Simulation summary

Within r2SCAN-D4//rev-vdW-DF2, solid Ir(C6H8)(C5H4Me) (C6H8 has SMILES C1=CCCC=C1) (molecular crystal, space group P21/c, 4 formula units per primitive cell) (remark: the same calculation in rev-vdW-DF2 missed its lab check on differences between like compounds; melting and decomposition are ignored; this method overstates metal-organics' vapor pressures, on average over tenfold) is found to have a common logarithm of the equilibrium vapor pressure in Pa at 25 °C of 0.8, a common logarithm of the equilibrium vapor pressure in Pa at 75 °C of 3.0, a common logarithm of the equilibrium vapor pressure in Pa at 125 °C of 4.7 and a sublimation temperature at 1 Torr vapor pressure of 327 K.

Within r2SCAN+rVV10//rev-vdW-DF2, solid In(Me)3 (molecular crystal, space group R3) (remark: the same calculation in rev-vdW-DF2 missed its lab check on differences between like compounds; melting and decomposition are ignored; a very soft mode may overstate the entropy and pressure) is found to have a common logarithm of the equilibrium vapor pressure in Pa at -75 °C of -4.3, a common logarithm of the equilibrium vapor pressure in Pa at -25 °C of -0.5, a common logarithm of the equilibrium vapor pressure in Pa at 25 °C of 2.0 and a sublimation temperature at 1 Torr vapor pressure of 301 K.

Within r2SCAN+rVV10//rev-vdW-DF2, BeCl2 (solid) (chain structure, space group Ibam, 2 formula units per primitive cell) (remark: the same calculation in rev-vdW-DF2 missed its lab check on differences between like compounds; melting and decomposition are ignored) is found to have a common logarithm of the equilibrium vapor pressure in Pa at 25 °C of -9.3, a common logarithm of the equilibrium vapor pressure in Pa at 250 °C of 0.7, a common logarithm of the equilibrium vapor pressure in Pa at 300 °C of 1.9, a common logarithm of the equilibrium vapor pressure in Pa at 350 °C of 2.9 and a sublimation temperature at 1 Torr vapor pressure of 584 K.

solid Lu(C5H5)3 (molecular crystal, space group P212121, 4 formula units per primitive cell, hypothetical packing copied from the Yb analogue) was studied in PBE0-D4//rev-vdW-DF2 (remark: the same calculation in rev-vdW-DF2 missed its lab check on differences between like compounds; melting and decomposition are ignored; this method overstates metal-organics' vapor pressures, on average over tenfold), where its common logarithm of the equilibrium vapor pressure in Pa at 25 °C equals -1.3, its common logarithm of the equilibrium vapor pressure in Pa at 125 °C equals 3.0, its common logarithm of the equilibrium vapor pressure in Pa at 175 °C equals 4.3, its common logarithm of the equilibrium vapor pressure in Pa at 225 °C equals 5.4 and its sublimation temperature at 1 Torr vapor pressure equals 373 K.

Within r2SCAN+rVV10//rev-vdW-DF2, solid Rh(C5Me5)(cod) (molecular crystal, space group P21/c, 4 formula units per primitive cell, hypothetical packing copied from the Co analogue) (remark: the same calculation in rev-vdW-DF2 missed its lab check on differences between like compounds; melting and decomposition are ignored; a very soft mode may overstate the entropy and pressure) is found to have a common logarithm of the equilibrium vapor pressure in Pa at 25 °C of -3.2, a common logarithm of the equilibrium vapor pressure in Pa at 75 °C of -0.4, a common logarithm of the equilibrium vapor pressure in Pa at 125 °C of 1.7, a common logarithm of the equilibrium vapor pressure in Pa at 175 °C of 3.3 and a sublimation temperature at 1 Torr vapor pressure of 409 K.

Within r2SCAN+rVV10//rev-vdW-DF2, Nb2I10 (solid) (molecular crystal, space group P-1, 1 formula unit per primitive cell) (remark: the same calculation in rev-vdW-DF2 missed its lab check on differences between like compounds; melting and decomposition are ignored; the crystal's vibrations may need more k-points) is found to have a common logarithm of the equilibrium vapor pressure in Pa at 25 °C of -6.3, a common logarithm of the equilibrium vapor pressure in Pa at 225 °C of 2.3, a common logarithm of the equilibrium vapor pressure in Pa at 275 °C of 3.5, a common logarithm of the equilibrium vapor pressure in Pa at 325 °C of 4.4 and a sublimation temperature at 1 Torr vapor pressure of 490 K.

Within r2SCAN-D4//rev-vdW-DF2, Zr(BH4)4 (solid) (molecular crystal, space group P-43m, 1 formula unit per primitive cell) (remark: the same calculation in rev-vdW-DF2 missed its lab check on differences between like compounds; melting and decomposition are ignored; the crystal has an imaginary mode) is found to have a common logarithm of the equilibrium vapor pressure in Pa at -25 °C of 4.4, a common logarithm of the equilibrium vapor pressure in Pa at 25 °C of 5.9, a common logarithm of the equilibrium vapor pressure in Pa at 75 °C of 6.9 and a sublimation temperature at 1 Torr vapor pressure of 197 K.

solid Rh(hfac)(C2H4)2 (molecular crystal, space group Pnma, 4 formula units per primitive cell) was studied in r2SCAN+rVV10//rev-vdW-DF2 (remark: the same calculation in rev-vdW-DF2 missed its lab check on differences between like compounds; melting and decomposition are ignored), where its common logarithm of the equilibrium vapor pressure in Pa at -25 °C equals -4.9, its common logarithm of the equilibrium vapor pressure in Pa at 25 °C equals -1.3, its common logarithm of the equilibrium vapor pressure in Pa at 75 °C equals 1.3 and its sublimation temperature at 1 Torr vapor pressure equals 369 K.